First-principles data

With HSE06 on r2SCAN geometries, we obtain for an In atom (bonded to 4 O; 3.34 Å from the defect) at an O vacancy (charge +2; the missing O was bonded to 2 In and 2 Zn; nearest metals Zn at 2.3 Å, In at 2.5 Å, Zn at 2.6 Å, In at 3.1 Å and In at 3.3 Å) in amorphous phase of In-Ga-Zn-O with 4:2:3 cation stoichiometry (remark: such values missed their lab check, which had only other elements; a learned potential made the glass) a C_Q(¹¹⁵In) of -362 MHz. Calculations on an In atom (neighbours O at 2.05, 2.11, 2.16 and 2.28 Å; H at 1.88 Å; nearest metal In at 3.10 Å; 1.88 Å from the defect) at an O vacancy holding one H (charge +1; as H on metal; the missing O was bonded to 4 In; nearest metals In at 2.2 Å, In at 2.2 Å, In at 2.4 Å, In at 2.6 Å and In at 3.6 Å) in amorphous In2O3 with LAK on r2SCAN geometries (remark: such values missed their lab check, which had only other elements; a learned potential made the glass; includes a lasting rearrangement of the glass) yield a C_Q(¹¹⁵In) of -191 MHz and a ηQ of 0.49. Calculations on an In atom (bonded to 5 O at 2.04 to 2.34 Å) in amorphous InZnO_x (In/Zn = 1/1) (quenched sample no. 3, free of defects) with LAK on r2SCAN geometries (remark: such values missed their lab check, which had only other elements; a learned potential made the glass) yield a C_Q(¹¹⁵In) of -286 MHz. Calculations on an In atom (bonded to 5 O; 2.65 Å from the defect) at an O vacancy (charge +2; the missing O was bonded to 3 In and 1 Zn; nearest metals Zn at 1.9 Å, In at 1.9 Å, In at 2.6 Å, In at 2.9 Å and In at 3.0 Å) in amorphous phase of In-Ga-Zn-O with 3:1:2 cation stoichiometry with LAK on r2SCAN geometries (remark: such values missed their lab check, which had only other elements; a learned potential made the glass) yield a C_Q(¹¹⁵In) of 368 MHz. With DFT-r2SCAN, we obtain for an In atom (bonded to 6 O; 3.42 Å from the defect) at an O vacancy holding one H (charge +1; as H on metal; the missing O was bonded to 3 In; nearest metals In at 2.0 Å, In at 2.1 Å, In at 2.5 Å, Ga at 3.2 Å and In at 3.5 Å) in amorphous InGaO_x (In/Ga = 1/1) (remark: such values missed their lab check, which had only other elements; a learned potential made the glass) a C_Q(¹¹⁵In) of -430 MHz and a ηQ of 0.48. With DFT-r2SCAN, we obtain for an In atom (bonded to 6 O; 2.88 Å from the defect) at interstitial H (charge -1; as a hydroxyl; nearest metals In at 2.4 Å, In at 2.5 Å, In at 2.6 Å, Ga at 2.9 Å and In at 2.9 Å) in amorphous InGaO_x (In/Ga = 3/1) (remark: such values missed their lab check, which had only other elements; a learned potential made the glass; it may ionize in a larger cell; metals trap two of the electrons, and in HSE06 such forms are almost never as stable as charge +1) a C_Q(¹¹⁵In) of 121 MHz and a ηQ of 0.80. With r2SCAN with semicore states, we obtain for an In atom (bonded to 6 O at 2.13 to 2.33 Å) in amorphous phase of In-Ga-Zn-O with 2:1:1 cation stoichiometry (quenched sample no. 5, free of defects) (remark: such values missed their lab check, which had only other elements; a learned potential made the glass) a C_Q(¹¹⁵In) of -143 MHz. Calculations on an In atom (bonded to 6 O at 2.11 to 2.32 Å) in amorphous In-Ga-Zn oxide (In:Ga:Zn = 4:1:1) (defect-free, quenched sample 4) with LAK on r2SCAN geometries (remark: such values missed their lab check, which had only other elements; a learned potential made the glass) yield a C_Q(¹¹⁵In) of -213 MHz. Calculations on an In atom (bonded to 5 O; to 6 O without the defect; 2.32 Å from the defect) at an O vacancy (charge 0; the missing O was bonded to 1 In and 2 Ga; nearest metals Ga at 1.4 Å, Ga at 1.5 Å, In at 2.3 Å, In at 3.3 Å and In at 3.7 Å) in non-crystalline InGaZnO4 formed by cooling at 270 kelvin per picosecond with LAK on r2SCAN geometries (remark: such values missed their lab check, which had only other elements; a learned potential made the glass; includes a lasting rearrangement of the glass; the sign means little, as η is near 1) yield a C_Q(¹¹⁵In) of 127 MHz. With DFT-r2SCAN, we obtain for an In atom (bonded to 4 O; 2.86 Å from the defect) at interstitial H (charge -1; as H on metal; nearest metals Zn at 1.6 Å, In at 1.9 Å, In at 2.9 Å, Zn at 3.1 Å and In at 3.5 Å) in amorphous InZnO_x (In/Zn = 5/1) (remark: such values missed their lab check, which had only other elements; a learned potential made the glass; usually not the lowest form at this charge; the sign means little, as η is near 1) a C_Q(¹¹⁵In) of -167 MHz and a ηQ of 0.92. Calculations on an In atom (bonded to 5 O; 3.45 Å from the defect) at an O vacancy holding one H (charge +1; as H on metal; the missing O was bonded to 1 In, 2 Ga and 1 Zn; nearest metals Zn at 1.9 Å, In at 2.0 Å, Ga at 2.4 Å, Ga at 2.9 Å and Ga at 3.2 Å) in amorphous In-Ga-Zn oxide (In:Ga:Zn = 1:2:1) with LAK on r2SCAN geometries (remark: such values missed their lab check, which had only other elements; a learned potential made the glass; includes a lasting rearrangement of the glass) yield a C_Q(¹¹⁵In) of 262 MHz. With LAK on r2SCAN geometries, we obtain for an In atom (bonded to 5 O; to 6 O without the defect; 2.66 Å from the defect) (the higher in coupling of 2 such) at an O vacancy (charge +2; the missing O was bonded to 4 In; nearest metals In at 2.4 Å, Ga at 2.4 Å, In at 2.6 Å, In at 2.7 Å and In at 2.7 Å) in amorphous phase of In-Ga-Zn-O with 3:1:1 cation stoichiometry (remark: such values missed their lab check, which had only other elements; a learned potential made the glass; the structure isn't a minimum in HSE06; the sign means little, as η is near 1) a C_Q(¹¹⁵In) of 302 MHz. With DFT-r2SCAN, we obtain for an In atom (with a share of the trapped electrons; neighbours O at 2.19, 2.23, 2.35, 2.45 and 2.55 Å; nearest metal Zn at 2.72 Å; 2.04 Å from the defect) at an O vacancy (charge 0; the missing O was bonded to 1 In, 1 Ga and 1 Zn; nearest metals Zn at 1.7 Å, In at 2.0 Å, Ga at 2.6 Å, Zn at 3.2 Å and Ga at 3.6 Å) in amorphous phase of In-Ga-Zn-O with 1:3:2 cation stoichiometry (remark: such values missed their lab check, which had only other elements; a learned potential made the glass) a C_Q(¹¹⁵In) of 356 MHz and a ηQ of 0.27. With DFT-r2SCAN, we obtain for an In atom (bonded to 5 O; 3.05 Å from the defect) at an O vacancy (charge 0; the missing O was bonded to 2 In and 1 Ga; nearest metals In at 1.7 Å, In at 1.8 Å, Ga at 2.4 Å, In at 3.0 Å and Ga at 3.4 Å) in amorphous phase of In-Ga-Zn-O with 3:2:1 cation stoichiometry (remark: such values missed their lab check, which had only other elements; a learned potential made the glass) a C_Q(¹¹⁵In) of 233 MHz and a ηQ of 0.74. With r2SCAN with semicore states, we obtain for an In atom (bonded to 6 O at 2.09 to 2.63 Å) in amorphous phase of In-Ga-Zn-O with 2:1:2 cation stoichiometry (quenched sample no. 2, free of defects) (remark: such values missed their lab check, which had only other elements; a learned potential made the glass) a C_Q(¹¹⁵In) of -292 MHz. Calculations on an In atom (bonded to 5 O; 2.82 Å from the defect) at interstitial H (charge -1; as a hydroxyl; nearest metals Zn at 2.6 Å, In at 2.8 Å, In at 2.9 Å, In at 3.1 Å and In at 3.1 Å) in amorphous In-Ga-Zn oxide (In:Ga:Zn = 5:1:3) with DFT-r2SCAN (remark: such values missed their lab check, which had only other elements; a learned potential made the glass; metals trap two of the electrons, and in HSE06 such forms are almost never as stable as charge +1; includes a lasting rearrangement of the glass) yield a C_Q(¹¹⁵In) of -235 MHz and a ηQ of 0.37. Calculations on an In atom (bonded to 6 O; 3.66 Å from the defect) at an O vacancy (charge +2; the missing O was bonded to 2 In and 1 Ga; nearest metals Ga at 2.1 Å, In at 2.4 Å, In at 2.7 Å, Ga at 3.0 Å and Ga at 3.4 Å) in amorphous In-Ga oxide (In:Ga = 1:2) with DFT-r2SCAN (remark: such values missed their lab check, which had only other elements; a learned potential made the glass) yield a C_Q(¹¹⁵In) of 172 MHz and a ηQ of 0.45. With LAK on r2SCAN geometries, we obtain for an In atom (bonded to 6 O; to 5 O without the defect; 3.48 Å from the defect) at interstitial H (charge +1; as a hydroxyl; nearest metals Zn at 2.5 Å, In at 2.6 Å, In at 2.7 Å, In at 3.1 Å and Ga at 3.2 Å) in amorphous phase of In-Ga-Zn-O with 5:1:6 cation stoichiometry (remark: such values missed their lab check, which had only other elements; a learned potential made the glass) a C_Q(¹¹⁵In) of -302 MHz. With DFT-r2SCAN, we obtain for an In atom (bonded to 5 O at 2.08 to 2.20 Å) in amorphous In-Ga-Zn oxide (In:Ga:Zn = 10:1:1) (defect-free, quenched sample 3) (remark: such values missed their lab check, which had only other elements; a learned potential made the glass) a C_Q(¹¹⁵In) of 291 MHz and a ηQ of 0.17.